Simulation summary

* niobium nitride in P-62m: RPBE (remark: doubtful) D(E) averaged from about 0.4 eV below to about 0.4 eV above E_F 0.147 states/eV per atom
* TiSnS4 in C2/m: PBE+D3(BJ) D(E) averaged from about 0.4 eV below to about 0.4 eV above E_F 0.210 states/eV per atom
* rhombohedral GST124: DFT-r2SCAN D(E) averaged from about 0.4 eV below to about 0.4 eV above E_F 0.441 states/eV per atom
* MoSe4Ta in P-6m2, neutral missing molybdenum atom (v(Mo)), 24-atom cell: DFT-PBE D(E) averaged from about 0.4 eV below to about 0.4 eV above E_F 0.676 states/eV per atom
* MoReS2Se2 in C2/m, antimony substitutional on selenium (Sb(Se)) (next to 1 Mo and 2 Re), 12.5% Sb: DFT-PBEsol D(E) averaged from about 0.4 eV below to about 0.4 eV above E_F 0.329 states/eV per atom
* PdNiSi in P-62m: DFT (LDA) D(E) averaged from about 0.4 eV below to about 0.4 eV above E_F 0.234 states/eV per atom
* S5SeSn4Te2, free-standing 2D crystal: DFT-PBE D(E) averaged from about 0.4 eV below to about 0.4 eV above E_F 0.163 states/eV per atom, mixing energy relative to isostructural Sn4S5Se3 and Sn4S5Te3 sheets 8.852 meV atom⁻¹
* Na2OSb2Ti2 in I4/mmm, neutral antimony self-interstitial (Sb(i)), 35-atom cell: DFT-PBE D(E) averaged from about 0.4 eV below to about 0.4 eV above E_F 0.447 states/eV per atom
* C2N3Ti5 in C2/m, boron substitutional on nitrogen (B(N)) (site 1 of 2), 11.1% B: DFT-r2SCAN D(E) averaged from about 0.4 eV below to about 0.4 eV above E_F 0.300 states/eV per atom
* HfSe6TiZr in P3m1, bromine substitutional on selenium (Br(Se)) (site 5 of 6), 16.7% Br: DFT (LDA) D(E) averaged from about 0.4 eV below to about 0.4 eV above E_F 0.359 states/eV per atom
* C2NbTa in R-3m, boron substitutional on carbon (B(C)), 1 in 14: DFT-r2SCAN D(E) averaged from about 0.4 eV below to about 0.4 eV above E_F 0.316 states/eV per atom
* AuFe6Pt in P4/mmm: DFT-PBEsol D(E) averaged from about 0.4 eV below to about 0.4 eV above E_F 1.046 states/eV per atom, spin polarisation near the Fermi level -46.04 %, largest local spin magnetic moment μ_spin 2.647 μ_B